DFT results

PBEsol gives MoAl5 (Amm2) a longitudinal wave speed c_L in a polycrystal of 6.226 km s⁻¹, an aggregate shear-wave velocity V_S of 2.761 km s⁻¹ and a Debye temperature from elastic wave velocities of 372.6 K.